When Li incorporated on the Fe sublattice in full-Heusler MnFe2Si (sublattice concentration 1/16) is calculated with r2SCAN meta-GGA (remark: doubtful: the cells may be in different spin or electronic states, so their differences needn't come from the stated change), the density of states within about 0.4 eV of the Fermi level is 0.532 states/eV per atom, the spin polarisation near the Fermi level is 76.20 %, the net spin moment of the cell is 23 μB and the largest spin moment on one atom is 3.115 μB.

We ran r2SCAN+D3(BJ)+SOC on a neutral Bi vacancy in Ca2SnBi4 (I4/mmm) (28-atom cell) and found that its density of states within about 0.4 eV of the Fermi level is 0.468 states/eV per atom.

When a neutral missing Ta atom in tetragonal Ba2TaO4 (I4/mmm) (calculated in a cell of 35 atoms) is calculated with DFT (PBEsol), the density of states within about 0.4 eV of the Fermi level is 0.000 states/eV per atom.

When rhombohedral PtTe (R-3m) is calculated with TASK, the density of states within about 0.4 eV of the Fermi level is 0.417 states/eV per atom.

We ran HSE06 hybrid DFT on neutral H in an interstitial position in cubic Nb3Pd (Pm-3n) (calculated in a cell of 32 atoms) and found that its density of states within about 0.4 eV of the Fermi level is 0.815 states/eV per atom.

When In incorporated on the Al sublattice (site 2 of 3) in monoclinic RuCo2Ni3Al6 (P2/m) (16.7% In substitution) is calculated with HSE06 hybrid DFT, the density of states within about 0.4 eV of the Fermi level is 0.254 states/eV per atom, the spin polarisation near the Fermi level is -0.65 %, the net spin moment of the cell is 2.551 μB and the largest spin moment on one atom is 1.503 μB.

We ran HSEsol on Sc incorporated on the Ti sublattice in tetragonal TiAgZn6 (P4/mmm) (sublattice concentration 1/4) and found that its density of states within about 0.4 eV of the Fermi level is 0.278 states/eV per atom.

When Zn incorporated on the Sn sublattice (site 3 of 3) in hexagonal ScFe6Sn6 (P6/mmm) (sublattice concentration 1/18) is calculated with r2SCAN meta-GGA, the density of states within about 0.4 eV of the Fermi level is 0.480 states/eV per atom, the spin polarisation near the Fermi level is -18.40 %, the net spin moment of the cell is 43.33 μB and the largest spin moment on one atom is 2.698 μB.